Simulation summary

Compound, System, Functional, Remark, log10 k_des (s⁻¹) at 200 °C, log10 k_des (s⁻¹) at 300 °C, log10 k_des (s⁻¹) at 400 °C
Al(hfac)Cl2 adsorbed on Al/Cu-terminated θ-CuAl2(101), hfac: hexafluoroacetylacetonate, detailed balance with unit sticking on optB88-vdW//rev-vdW-DF2, the same calculation in rev-vdW-DF2 missed its lab check on binding energies; the surface itself rearranges, -1.5, 2.0, 4.4
CH₂CHCCH adsorbed on the (101̄1) facet of Ni₂Al₃ with Al as the terminating layer, -, detailed balance with unit sticking on r2SCAN+rVV10//rev-vdW-DF2, the same calculation in rev-vdW-DF2 missed its lab check on binding energies, -22.3, -15.1, -10.0
Al(CH3)2Cp adsorbed on Al/Ru-terminated RuAl(110), -, detailed balance with unit sticking on r2SCAN+rVV10//rev-vdW-DF2, "the same calculation in rev-vdW-DF2 missed its lab check on binding energies; an adsorbate's ring lies on the surface, and has nearly left its metal; some starts fell apart, so it may be short-lived; the slab's lower magnetic state isn't used", -16.0, -9.6, -5.2
H2O adsorbed on Rh(100), -, detailed balance with unit sticking on rev-vdW-DF2, this method missed its lab check on binding energies, 9.7, 10.5, 11.0